formula; space group; case; method; remark; result
ZrTi3S8; R-3m; at 6 GPa; r2SCAN; -; V/N 18.9 Å^3/atom
tetragonal Mg₂PbZnSe₄; I4̄2m; constrained to the Mg₂HgZnSe₄ lattice; PBEsol; without LO-TO splitting; highest phonon wavenumber at q = 0 (without LO–TO splitting) 304 cm⁻¹